HSE06 predicts that O vacancy with added H near the amorphous Al2O3/amorphous InGaZn4O7 interface (0.4 Å from interface 2 on the amorphous Al2O3 side) (remark: one site in one model; the defect moves or rebonds away from this site; a lower state of another sort isn't counted; an unsure charge correction; a lower structure may be missing; the passivant doesn't stay bonded at the defect; includes a wider rearrangement of the stack; not checked against measurements) has an Eb(H) referenced to H interstitial 4.5 Å inside a-Al2O3, bound > 0, EF = EV of a-InGaZn4O7 of -0.91 eV, an E_bind (> 0 if bound) relative to interstitial H 4.5 Å into amorphous Al2O3, EF at mid-gap (a-InGaZn4O7) of -0.91 eV and an E_bind (> 0 if bound) relative to interstitial H 4.5 Å into amorphous Al2O3, EF at CBM (a-InGaZn4O7) of -0.91 eV.